Computed values

## GdScO3 (space group Pnma), U: 5, valence: 3
r2SCAN+U, with Gd³⁺ and U = 5 eV results
position of the highest occupied 4f level (r2SCAN+U): -4.9 eV
lowest empty 4f level in r2SCAN+U: 7.1 eV